DFT results

1. elementary step AlClI3* + * → AlClI2* + I* on NiAl(100) with Al termination: harmonic transition-state theory on RPBE//rev-vdW-DF2 log10 kb (s⁻¹ per site, unit coverages) at 300 °C 8.2
2. reaction Ir(MeCp)(cod)* + O* → Ir(cyclo[CH2CH2CHCHCH2CHCHCH])(MeCp)* + OH* on Ir(100), cod: 1,5-cyclooctadiene: harmonic transition-state theory on optB88-vdW//rev-vdW-DF2 (remark: the same calculation in rev-vdW-DF2 missed its lab check on barriers; an adsorbate's ring lies on the surface, and has nearly left its metal; close to its periodic image, so may depend on the cell's size) log10 kb (s⁻¹ per site, unit coverages) at 300 °C -22.1
3. Langmuir–Hinshelwood step between Rh(hfac)* and H* forming Rh* and Hhfac* on Rh(100), Hhfac: hexafluoroacetylacetone (enol), hfac: hexafluoroacetylacetonate: harmonic transition-state theory on RPBE//rev-vdW-DF2 log10 kb (s⁻¹ per site, unit coverages) at 300 °C 3.7
4. MoO2(CH3)I* + H* → MoO2I* + CH4* on Mo(111): harmonic transition-state theory on rev-vdW-DF2 (remark: this method missed its lab check on barriers; a pose with a barely broken bond is lower) log10 kb (s⁻¹ per site, unit coverages) at 300 °C 4.6
5. surface reaction SiHCl3_ad → SiCl3_ad + H_ad on Si-terminated WSi2(112) (tetragonal phase) in the presence of 12.9 coadsorbed O per nm², slab area 1.24 × 10⁻¹⁴ cm² per cell: harmonic transition-state theory on RPBE//rev-vdW-DF2 (remark: the surface itself rearranges; may include a further rebuilding of the surface) log10 kb (s⁻¹ per site, unit coverages) at 300 °C -0.1, log10(reaction probability per collision from the gas) at 300 °C, site blocking by the layer ignored -19.3
6. the reaction SiH2I2* → SiH2I* + I* on Si-terminated IrSi(011) (axes b < a < c) precovered with 2.5 CH2CHCH2 per nm², 1.57 nm² cell: harmonic transition-state theory on optB88-vdW//rev-vdW-DF2 (remark: the same calculation in rev-vdW-DF2 missed its lab check on clean surfaces' barriers; the saddle is mainly another motion than the bond's breaking) log10 kb (s⁻¹ per site, unit coverages) at 300 °C -9.5
7. dissociation of adsorbed SiH2I2 into adsorbed SiH2I and I on PF3-precovered Ni/Si-terminated NiSi(111) (2.6 PF3/nm²), slab area 1.16 × 10⁻¹⁴ cm² per cell: harmonic transition-state theory on optB88-vdW//rev-vdW-DF2 (remark: the same calculation in rev-vdW-DF2 missed its lab check on clean surfaces' barriers; the layer rearranges into a higher form than its reference, and a lower one may exist) log10 kb (s⁻¹ per site, unit coverages) at 300 °C -4.3
8. step CH3CH2OH* → CH2CH2OH* + H* on DMPD-precovered Ru(0001) (1.3 DMPD/nm²), 1.59 nm² cell, dmpd: 2,4-dimethylpentadienyl: harmonic transition-state theory on RPBE//rev-vdW-DF2 log10 kb (s⁻¹ per site, unit coverages) at 300 °C 6.4